[r2SCAN+rVV10] Ac3InS6 (Cmc21, No. 36): magnetic moment = 0.00 μB/atom
[r2SCAN] TlSr16Sc15O40 (Cm): magnetic moment = 0.00 μB/atom
[r2SCAN+rVV10] Mg2RhZn3 (R-3m, No. 166): magnetic moment = 0.00 μB/atom
[r2SCAN] MgSnAsP (I212121, No. 24): magnetic moment = 0.00 μB/atom
[r2SCAN] Ca2Pd6Sb (C2/m, No. 12): magnetic moment = 0.00 μB/atom
[r2SCAN] Mn2Pd7Au3 (Fmmm): magnetic moment = 0.00 μB/atom
[r2SCAN] La4B6O15 (C2/c, No. 15): magnetic moment = 0.00 μB/atom
[r2SCAN] GdCo2B2 (I4/mmm, No. 139) (remark: the magnetic order is undecided): magnetic moment = 1.41 μB/atom [experiment: saturation moment per atom = 1.28 μB]
[r2SCAN+rVV10] CuRuO4 (Pnc2): magnetic moment = 0.00 μB/atom
[r2SCAN+U] CsWF7 (Pa-3): magnetic moment = 0.00 μB/atom
[r2SCAN+rVV10] AgScSe2 (P-3m1): magnetic moment = 0.00 μB/atom
[r2SCANh] ScAsTe (Pnma): magnetic moment = 0.00 μB/atom
[r2SCAN+U] SrY7Cr8Te8O48 (P-1) (remark: the magnetic order is undecided): magnetic moment = 0.15 μB/atom
[r2SCAN+U+rVV10] Mn7Sb10O18Br8 (P-1, No. 2): magnetic moment = 0.00 μB/atom
[rev-vdW-DF2] platinum dibismuthide (PtBi2) (P31m, No. 157): magnetic moment = 0.00 μB/atom
[r2SCAN] CdAl4Sb4S (Cm, No. 8): magnetic moment = 0.00 μB/atom
[r2SCAN+rVV10] FeCo5 (P-3m1): magnetic moment = 2.06 μB/atom
[r2SCAN] Ba24Pt3Ti20SiO72 (P3m1, No. 156): magnetic moment = 0.00 μB/atom
[r2SCAN] MgZnSeS (R3m, No. 160): magnetic moment = 0.00 μB/atom
[r2SCAN+U] iron(II) titanate (FeTiO3) (Cc, No. 9): magnetic moment = 0.00 μB/atom
[r2SCAN] La3Rh4Ge4 (Immm, No. 71): magnetic moment = 0.00 μB/atom
[r2SCAN] LiHoO2 (P21/c, No. 14) (remark: 4f moments left out): magnetic moment = 0.00 μB/atom
[HSE06] zirconium pyrophosphate (ZrP2O7) (Pnnm, No. 58): magnetic moment = 0.00 μB/atom
[r2SCAN+rVV10] Zn5In2Te8 (I-4m2): magnetic moment = 0.00 μB/atom